Computed values

amorphous SiO2 surface bearing 4.1 OH groups per nm², reaction O-H* + Ru(dmpd)2 → O-Ru(dmpd)* + Hdmpd (Ru(dmpd)2 = bis(2,4-dimethylpentadienyl)ruthenium), cell footprint 1.45 nm²; r2SCAN+rVV10 (remark: one patch of a glass that a learned potential made; the slab has a lower form); final-state (FS) bond length of the new Ru–O bond 1.93 angstrom